{"formula": "Ta5Nb7Re4Os4", "sg": "Pmmm", "xc": "r2SCAN", "ρ [g/cm³]": 15.53, "E_compound − E_competing phases [meV atom⁻¹]": 11, "atomisation energy per atom [eV atom⁻¹]": 7.75, "D(E_F) [per eV per atom]": 0.34}
{"formula": "KPrTe4", "sg": "P4/nbm", "xc": "PBE", "formation energy per atom [eV atom⁻¹]": -0.96}
{"formula": "O2Rb", "sg": "I4/mmm", "xc": "HSE06", "calculated band gap [eV]": 0.00}
{"formula": "Bi3Na4Tl9", "sg": "Pm-3m", "xc": "r2SCAN", "formation energy per atom [eV atom⁻¹]": -0.15}